Calculated properties

r2SCAN+rVV10 predicts that monoclinic LaBa2KS4 in P2/m, monoclinic has an energy of formation of -2.26 eV/atom.
r2SCAN meta-GGA gives cubic InIr6La12 in Im-3, cubic an energy of formation of -0.64 eV/atom.
r2SCAN meta-GGA gives tetragonal AlGa9In2 in P4/mmm, tetragonal an energy of formation of 0.11 eV/atom.
r2SCAN+rVV10 gives Cs2AuHCl6 in I4/mmm an energy of formation of -1.36 eV/atom.
r2SCAN meta-GGA gives cubic CuPt6Cr in Fm-3m, cubic an energy of formation of -0.22 eV/atom.
r2SCAN meta-GGA predicts that tetragonal Ga3RhTi12 in P4/mmm, tetragonal has an energy of formation of -0.32 eV/atom.
r2SCAN meta-GGA gives cubic SnMgLaCa in F-43m, cubic an energy of formation of -0.47 eV/atom.
r2SCAN meta-GGA predicts that triclinic Ti11Ba2O24 in P1, triclinic has an energy of formation of -3.34 eV/atom.
r2SCAN+rVV10 gives trigonal HgTlCsCl6 in P312, trigonal an energy of formation of -1.23 eV/atom.
r2SCAN meta-GGA gives rhombohedral UNH in R-3m, rhombohedral an energy of formation of -1.16 eV/atom.
r2SCAN meta-GGA gives orthorhombic Ga8Co3Sc3 in Immm, orthorhombic an energy of formation of -0.46 eV/atom.
r2SCAN+rVV10 gives orthorhombic Bi2SnIn5 in Pbam, orthorhombic an energy of formation of 0.06 eV/atom.
r2SCAN meta-GGA predicts that triclinic SnNa2Si2O7 in P-1, triclinic has an energy of formation of -2.52 eV/atom.
r2SCAN meta-GGA predicts that tetragonal V2GdLaO8 in I-4m2, tetragonal has an energy of formation of -3.26 eV/atom.
r2SCAN+U predicts that monoclinic CrV2P3O12 in C2/c, monoclinic has an energy of formation of -2.48 eV/atom.
r2SCAN+rVV10 predicts that monoclinic ordered RaI1.5Br0.5 in C2/m, monoclinic has an energy of formation of -2.13 eV/atom.
r2SCAN meta-GGA predicts that orthorhombic AgBa in Cmcm, orthorhombic has an energy of formation of -0.26 eV/atom.
r2SCAN meta-GGA predicts that LaMgCdGe2 in I-4m2 has an energy of formation of -0.55 eV/atom.
r2SCAN meta-GGA predicts that rhombohedral Pb7TeO13 in R3m, rhombohedral has an energy of formation of -1.17 eV/atom.
r2SCAN meta-GGA gives tetragonal Ga7ZnBa2 in P-4m2, tetragonal an energy of formation of -0.48 eV/atom.
r2SCAN meta-GGA predicts that rhombohedral Ga5Ba6O in R-3c, rhombohedral has an energy of formation of -0.88 eV/atom.
r2SCAN meta-GGA predicts that hexagonal Ta4SnSe8 in P6_3/mmc, hexagonal has an energy of formation of -0.87 eV/atom.
r2SCAN meta-GGA predicts that Sc12Ni6P in Im-3 has an energy of formation of -0.43 eV/atom.
r2SCAN+rVV10 gives tetragonal ordered Mg0.5Hg0.5Se in I-42d, tetragonal an energy of formation of -0.83 eV/atom.